Computed values

r2SCAN gives Au$_{2}$ScSr (space group P4/mmm, no. 123) an interband ε2 (3 eV) of 10 and an interband ε2 (5 eV) of 4.7.
r2SCAN predicts that InRh$_{2}$CoB (space group P4/mmm, no. 123) has an interband ε2 (0.5 eV) of 26, an interband ε2 (0.75 eV) of 30, an interband ε2 (1 eV) of 27, an interband ε2 (1.25 eV) of 27, an interband ε2 (1.5 eV) of 30 and an interband ε2 (2 eV) of 27.
r2SCAN shifted to the HSE06 gap gives PdCaP$_{2}$O$_{7}$ (space group Imma, no. 74) a calculated onset above band gap of 2.27 eV, an onset of direct absorption at 10 per μm of 5.12 eV, a direct absorption at 589 nm of 0.00 per μm and an efficiency of an ideal solar cell 0.5 μm thick by direct absorption of 0.6 %.
r2SCAN gives LaCoSb (space group Cmcm) a field gradient Vzz (La) of 4.27 ×10²¹ V/m², a field gradient's asymmetry (La) of 0.75, a quadrupole coupling size (La) of 21.3 MHz, a highest NQR line (La) of 4.29 MHz, a field gradient Vzz (Co) of 5.33 ×10²¹ V/m² and a field gradient's asymmetry (Co) of 0.39.